| crystal | case | theory | remark | binding energy of the Si 2p3/2 photoemission line (zero at the Fermi level, calibrated using one measured line) [eV] | Si 2p3/2 binding energy shift relative to the substrate peak [eV] |
|---|---|---|---|---|---|
| bare C54-TiSi2(001) | surface Si atom (bonded to 2 Si and 4 Ti, and to C of the adsorbate; 0.2 Å above the adsorbate-free surface's top heavy atom) beside intact adsorbed CH3, coverage 0.64 per nm² | RPBE ΔSCF on r2SCAN+rVV10 geometries | its lab check passed, but had no case like this; the thin slab distorts; the surface is metastable, as it has a lower form | 99.47 | 0.40 |